pristine (001) facet of m-HfO$_2$, surface Hf atom (bonded to 5 O, and to O of the adsorbate; 0.8 Å below the adsorbate-free surface's top heavy atom) beside intact adsorbed H2O, θ = 0.95 nm⁻²
functional: PBEsol ΔSCF on r2SCAN+rVV10 geometries
remark: its lab check passed, but had no case like this; the surface is metastable, as it has a lower form; its calibration, in a metal, may not carry over; at best metastable, as a reacted form is lower; less sure for a transition metal in a compound
core-level Hf 4f7/2 binding energy (from the vacuum level of the adsorbate-free surface, calibrated to one measured line): 21.91 eV